First-principles data

MgZnO2 (Pmc21) with 12.5% of the Mg sites occupied by Ce (2.6×10²¹ cm⁻³), ordered alloy, periodic array of neutral dopants, at the undoped r2SCAN lattice, no spin-orbit coupling
functional: DFT (r2SCAN)
remark: not checked against measurements
mean energy of the second-lowest majority-spin Ce f level in the conduction band (above the valence band edge): 5.20 eV
bottom of the second-lowest majority-spin Ce f level in the conduction band (above the valence band edge): 4.61 eV
top of the second-lowest majority-spin Ce f level in the conduction band (above the valence band edge): 6.17 eV
filling of the second-lowest majority-spin Ce f level in the conduction band: 0.0 %
share on Ce of the second-lowest majority-spin Ce f level in the conduction band: 87 %